When a neutral Hf vacancy defect (site 1 of 2) in ScHf<sub>2</sub>TaC<sub>4</sub> (P2/m, No. 10) (32 atoms/cell) is calculated with HSE06, the DOS within ~0.4 eV of E<sub>F</sub> is 0.209 states/eV per atom.
We ran r2SCAN on Cl substituting for O (site 4 of 4) in Cs<sub>2</sub>V<sub>5</sub>O<sub>13</sub> (I4mm, No. 107) (1 in every 26 substituted) and found that its net magnetic moment of the simulation cell (spin only) is 3 Bohr magnetons and its highest spin magnetic moment among all atomic sites is 0.788 Bohr magnetons.
We ran r2SCAN on Sn substituting for Ni in FePt2Ni (P4/mmm) (1 in 8) and found that its cell length a is 3.891 Å, its unit-cell parameter c is 3.658 Å, its average of the 12 shortest interatomic distances from the doping site is 2.778 Å and its change in average atomic volume is 2.265 %.
When the (110) facet of V<sub>2</sub>NbTa<sub>2</sub>C<sub>5</sub> (I4/mmm, No. 139) (slab thickness = 8.7 Å) is calculated with r2SCAN+SOC, the DOS within ~0.2 eV of E<sub>F</sub> is 0.494 states/eV per atom.
When the (100) surface of CeGaO3 (Pnma) (8.2 Å film) is calculated with SevenNet-l3i5 (machine-learned potential), the specific surface energy is 0.76 J/m2.
We ran r2SCAN on Al substituting for Ge in ordered Ge<sub>0.5</sub>Si<sub>2</sub>Sn<sub>0.5</sub>C<sub>2</sub> (Cm, No. 8) (1 in every 5 substituted) and found that its substitution energy E<sub>sub</sub> is 0.15 eV.
When Pt substituting for As in niobium monoarsenide (NbAs) (I4<sub>1</sub>md, No. 109) (1 in every 18 substituted) is calculated with r2SCAN (remark: doubtful), the substitution energy E<sub>sub</sub> is 2.55 eV.
When neutral He at an interstitial site in germanium carbide (GeC) (P6<sub>3</sub>/mmc, No. 194) (36 atoms/cell) is calculated with HSE12, the calculated largest gap near E<sub>F</sub> is 1.204 eV and the calculated HOMO-LUMO gap is 1.204 eV.
We ran r2SCAN on the (11-20) facet of Cr<sub>2</sub>GaN (R3m, No. 160) (slab thickness = 4.2 Å) (remark: doubtful) and found that its work function φ is 4.35 eV.
We ran r2SCAN on a neutral S vacancy defect (site 3 of 3) in Sc<sub>8</sub>P<sub>3</sub>S<sub>4</sub> (C2/m, No. 12) (30 atoms/cell) and found that its average nearest-neighbor outward relaxation at the defect site is 0.031 Å and its maximum displacement of a host atom from its unrelaxed position is 0.043 Å.
Measurements on Sn (I41/amd) find a mean surface energy of 0.685 J/m² (in Sn vapour, wire stretching). We ran LDA+SOC on the (0001) facet of hcp elemental tin (P6<sub>3</sub>/mmc, No. 194) (slab thickness = 5.3 Å) (remark: doubtful: it includes the strain energy of another functional's geometry) and found that its specific surface energy is 0.40 J/m2.
We ran HSE12 on a slab model of the (010) surface of LuYO<sub>4</sub> (thickness: approx. 7 Å, indexing: ordered cell, substitution: La for outermost Lu) and found that its E<sub>vac</sub> − E<sub>CBM</sub> is 0.83 eV.
When ZrAuIn (P63/mmc) is calculated with r2SCAN, the DOS within ~0.4 eV of E<sub>F</sub> is 0.388 states/eV per atom.
We ran HSE06 on a neutral Ge vacancy defect (next to 2 Co, 2 Ge, 2 Ni and 5 Si) in ordered CoNiSi<sub>1.5</sub>Ge<sub>2.5</sub> (Cm, No. 8) (36-atom supercell, referenced to the pure elements) (remark: doubtful: it includes the strain energy of another functional's geometry) and found that its defect formation energy is 1.45 eV.
We ran r2SCAN+D3(BJ) on Ca3CuIn3Si2 (P31m) and found that its DOS within ~0.4 eV of E<sub>F</sub> is 0.232 states/eV per atom.
When Ca<sub>2</sub>Pd<sub>6</sub>Ge<sub>3</sub> (P-62m, No. 189) is calculated with PBEsol, the volume per atom is 17.9 Å^3/atom.
We ran r2SCAN on neutral H at an interstitial site in Ba<sub>2</sub>AgZn<sub>3</sub>In<sub>4</sub> (P-4m2, No. 115) (30 atoms/cell) and found that its DOS within ~0.4 eV of E<sub>F</sub> is 0.462 states/eV per atom.
We ran MGGAC on a slab model of the (001) surface of RhPt<sub>2</sub>Bi<sub>4</sub> (thickness: approx. 12 Å, indexing: ordered cell, substitution: As for outermost Bi) and found that its work function φ is 5.12 eV.
When the (100) facet of CuFeSb (P4/nmm, No. 129) (slab thickness = 9.6 Å) is calculated with PBEsol+DMFT, the largest long-lived d-shell local moment in the paramagnetic state is 2.390 Bohr magnetons and the max. instantaneous d moment is 2.622 Bohr magnetons.
We ran WC on the (110) facet of NbMo (Pm-3m, No. 221) (slab thickness = 13.6 Å) and found that its work function φ is 4.20 eV.
We ran PBEsol on the (100) facet of Sc<sub>2</sub>Te (C2/m, No. 12) (slab thickness = 22.5 Å) and found that its work function φ is 3.61 eV.
When the (001) facet of baryte (barium sulphate) (slab thickness = 10.7 Å) is calculated with r2SCAN, the VBM depth below vacuum is 6.92 eV.
We ran PBEsol on H substituting for O (site 2 of 6) in ordered Mg<sub>0.5</sub>Zn<sub>0.5</sub>O (Pm, No. 6) (1 in every 16 substituted) and found that its substitution energy E<sub>sub</sub> is 5.59 eV.
We ran PBEsol on a neutral N vacancy defect (site 1 of 2) in Hf<sub>4</sub>CN<sub>3</sub> (P4/mmm, No. 123) (32-atom supercell, referenced to the pure elements) and found that its defect formation energy is 3.45 eV.
We ran PET-OMat-S (machine-learned potential) on Ir<sub>4</sub>Co<sub>5</sub> (I4/mmm, No. 139) and found that its volume per atom is 12.5 Å^3/atom.
We ran r2SCAN on I substituting for Te (site 1 of 2) in Y<sub>8</sub>GeP<sub>3</sub>Te<sub>4</sub> (R-3m, No. 166) (1 in every 8 substituted) and found that its substitution energy E<sub>sub</sub> is 1.01 eV.
We ran TM on the (010) facet of LaPtAuAl<sub>5</sub> (Imm2, No. 44) (slab thickness = 10.9 Å) (remark: doubtful) and found that its DOS within ~0.2 eV of E<sub>F</sub> is 0.435 states/eV per atom.
We ran r2SCAN on Sn8Ge4PbSi3 (Pm) and found that its DOS within ~0.4 eV of E<sub>F</sub> is 0.100 states/eV per atom and its enthalpy of mixing ΔH<sub>mix</sub> from the R-3m end members Sn<sub>2</sub>GeSi and Sn<sub>2</sub>GePb is -5.906 meV/atom.
We ran MACE-MPA-0 (machine-learned potential) on Au<sub>2</sub>GaSn<sub>2</sub> (Cmc2<sub>1</sub>, No. 36) and found that its enthalpy of formation is -0.14 eV per atom.
When the (010) facet of MgY<sub>2</sub>HfO<sub>6</sub> (P2<sub>1</sub>/c, No. 14) (slab thickness = 5.7 Å) is calculated with HISS, the calculated energy band gap is 5.13 eV.
When Ta<sub>4</sub>CN<sub>3</sub> (P-6m2, No. 187) is calculated with HSE06, the calculated energy band gap is 0.00 eV.
We ran r2SCAN on PtAu<sub>8</sub>Ag<sub>6</sub> (R-3, No. 148) and found that its DOS within ~0.4 eV of E<sub>F</sub> is 0.256 states/eV per atom.